Calculated properties

ZrHfO4 (Pc, #7), substitutional C impurity at the O site adjacent to a substitutional Si impurity at the Hf site, polar orthorhombic phase, Hf and Zr in alternate (001) planes, charge +1, spin 1/2, on the O site with 2 Hf and 1 Zr at a mean 2.11 Å, about C1 symmetry by DD-PBE0 on HSE06 geometries → total spin population on the C atoms 0.74 electrons, total spin population on the Hf atoms 0.01 electrons, total spin population on the O atoms 0.21 electrons, total spin population on the Si atoms 0.03 electrons, total spin population on the Zr atoms 0.01 electrons
cubic diamond (C), Si-vacancy complex, charge 0, spin 1, about D3d symmetry by HSE06 → total spin population on the C atoms 1.97 electrons, total spin population on the Si atoms 0.03 electrons
4H-SiC, substitutional Mg impurity at the Si site adjacent to a C self-interstitial, 4H polytype, charge +1, spin 1/2, on the quasi-cubic site of Si, about Cs symmetry by PBEsol on HSE06 geometries → total spin population on the C atoms 0.77 electrons, total spin population on the Mg atoms 0.02 electrons, total spin population on the Si atoms 0.21 electrons